DFT results

r2SCAN+rVV10 predicts that a free-standing (001) slab of antipolar orthorhombic (Pbca) ZrO2 with 6 cation layers (indexed with a = 10.1 Å, b = 5.3 Å, c = 5.1 Å, coverage of 5 H2O per 53 Å² on each surface) (remark: not checked against measurements; some molecules are loosely bound and turn easily; sensitive to the arrangement of H) has an out-of-plane distance between metal-ion layers 1 and 2, numbered from the termination with the higher vacuum level of 2.558 Å, an out-of-plane distance between metal-ion layers 2 and 3, numbered from the termination with the higher vacuum level of 2.539 Å, an out-of-plane distance between metal-ion layers 3 and 4, numbered from the termination with the higher vacuum level of 2.542 Å, an out-of-plane distance between metal-ion layers 4 and 5, numbered from the termination with the higher vacuum level of 2.537 Å and an out-of-plane distance between metal-ion layers 5 and 6, numbered from the termination with the higher vacuum level of 2.539 Å. r2SCAN+rVV10 gives a freestanding HfO2 membrane with (110) faces and 8 cation layers, derived from the polar oIII polymorph (Pca2_1) (polar axis ∥ c, surface O-to-F exchange (2 F per O) at a coverage of 2 exchanged O per 36 Å² on each face) (remark: not checked against measurements) an interlayer separation Δz between cation planes 1 and 2 (plane 1 at the surface, two-face average) of 1.627 Å, an interlayer separation Δz between cation planes 2 and 3 (plane 1 at the surface, two-face average) of 2.019 Å, an interlayer separation Δz between cation planes 3 and 4 (plane 1 at the surface, two-face average) of 1.605 Å and an interlayer separation Δz between cation planes 4 and 5 (plane 1 at the surface, two-face average) of 2.028 Å. r2SCAN+rVV10 gives an isolated slab with 6 metal-atom layers built from bulk P42/nmc Hf0.5Zr0.5O2 in the (110) orientation (orientation given for a 3.6 Å × 3.6 Å × 5.2 Å cell, alternating hafnium and zirconium planes, biaxial strain ε = -1.5%, bare surfaces) (remark: not checked against measurements; it may have no barrier to the lower form; only metastable) an interlayer separation Δz between cation planes 1 and 2 (plane 1 at the surface, two-face average) of 2.616 Å, an interlayer separation Δz between cation planes 2 and 3 (plane 1 at the surface, two-face average) of 2.572 Å and an interlayer separation Δz between cation planes 3 and 4 (plane 1 at the surface, two-face average) of 2.561 Å.